DFT results

We ran HSE06 hybrid DFT on LuOF (Pnma) (constrained to the ScOF lattice) and found that its computed smallest direct gap is 7.819 eV.
We ran PBEsol+D3(BJ) on Mg₂SSe (R-3m) ((0001) in-plane biaxial strain of +1%, no out-of-plane cell relaxation) and found that its computed smallest direct gap is 2.583 eV.